Simulation summary

compound  space group  method  calculated bandgap [eV]
half-Heusler LiMgSb  F-43m  HSE  1.4
Mg4CdO5  C2/m  GW (G0W0@r2SCAN)  5.4